[PW91] ordered ZrTe1.5Se0.5, ultrathin sheet (remark: doubtful: it includes the strain energy of another functional's geometry): mixing energy relative to isostructural ZrTe2 and ZrSe2 sheets = 5.542 meV/atom